{"formula": "rutile SnO2", "case": "Zn–N complex (Zn_Sn–N_O), charge +2, spin 1/2, about C1 symmetry, nucleus: Sn with 6 O at 1.99 to 2.26 Å, 3.17 Å from the atom with the most spin", "xc": "HSE06 hybrid DFT", "remark": "the isotropic part lacks core polarization", "isotropic component of the tin-119 hyperfine tensor [MHz]": -171, "anisotropic ¹¹⁹Sn hyperfine coupling constant b (A∥ = a + 2b) [MHz]": -16.4}